Simulation summary

* a 4-layer stack of MoSe2 in AbA BcB CbC BcB stacking, sites lettered from the bottom, anions in capitals: rev-vdW-DF2 with spin-orbit coupling (remark: not checked against measurements) layer 1 contribution to the CBM (layers counted from the bottom) 18 %, layer 2 contribution to the CBM (layers counted from the bottom) 35 %, layer 3 contribution to the CBM (layers counted from the bottom) 33 %, layer 4 contribution to the CBM (layers counted from the bottom) 14 %
* 4-layer stack of InSe in AbbA CaaC AbbA BaaB stacking, sites lettered from the bottom, anions in capitals: HSE06 on r2SCAN+rVV10 geometries (remark: not checked against measurements) layer 1 contribution to the CBM (layers counted from the bottom) 19 %, layer 2 contribution to the CBM (layers counted from the bottom) 30 %, layer 3 contribution to the CBM (layers counted from the bottom) 32 %, layer 4 contribution to the CBM (layers counted from the bottom) 20 %
* AbA/CaC/AbA/BcB-stacked 4-layer WS2, sites lettered from the bottom, anions in capitals: HSE06 on r2SCAN+rVV10 geometries (remark: not checked against measurements) layer 1 contribution to the CBM (layers counted from the bottom) 0.00 %, layer 2 contribution to the CBM (layers counted from the bottom) 100 %, layer 3 contribution to the CBM (layers counted from the bottom) 0.00 %, layer 4 contribution to the CBM (layers counted from the bottom) 0.00 %
* 4-layer stack of BN in Ab Bc Ca Ab stacking, sites lettered from the bottom, anions in capitals: r2SCAN+rVV10 (remark: not checked against measurements) layer 1 contribution to the CBM (layers counted from the bottom) 5 %, layer 2 contribution to the CBM (layers counted from the bottom) 22 %, layer 3 contribution to the CBM (layers counted from the bottom) 42 %, layer 4 contribution to the CBM (layers counted from the bottom) 31 %
* 4-layer stack of GaS in AbbA BccB CaaC AbbA stacking, sites lettered from the bottom, anions in capitals: r2SCAN+rVV10 (remark: not checked against measurements) layer 1 contribution to the CBM (layers counted from the bottom) 14 %, layer 2 contribution to the CBM (layers counted from the bottom) 39 %, layer 3 contribution to the CBM (layers counted from the bottom) 35 %, layer 4 contribution to the CBM (layers counted from the bottom) 12 %
* 4-monolayer-thick WSe2 film stacked AbA/BcB/CbC/BcB from bottom to top, sites lettered from the bottom, anions in capitals: r2SCAN+rVV10 (remark: not checked against measurements) layer 1 contribution to the CBM (layers counted from the bottom) 14 %, layer 2 contribution to the CBM (layers counted from the bottom) 32 %, layer 3 contribution to the CBM (layers counted from the bottom) 38 %, layer 4 contribution to the CBM (layers counted from the bottom) 16 %
* parallel-stacked 4-layer MoS2 with an AbA BcB AbA BcB sequence, sites lettered from the bottom, anions in capitals: r2SCAN+rVV10 (remark: not checked against measurements) layer 1 contribution to the CBM (layers counted from the bottom) 0.00 %, layer 2 contribution to the CBM (layers counted from the bottom) 0.00 %, layer 3 contribution to the CBM (layers counted from the bottom) 100 %, layer 4 contribution to the CBM (layers counted from the bottom) 0.00 %
* 4-layer stack of H-MoTe2 in AbA BaB AcA CaC stacking, sites lettered from the bottom, anions in capitals: HSE06 on r2SCAN+rVV10 geometries (remark: not checked against measurements) layer 1 contribution to the CBM (layers counted from the bottom) 23 %, layer 2 contribution to the CBM (layers counted from the bottom) 42 %, layer 3 contribution to the CBM (layers counted from the bottom) 25 %, layer 4 contribution to the CBM (layers counted from the bottom) 10 %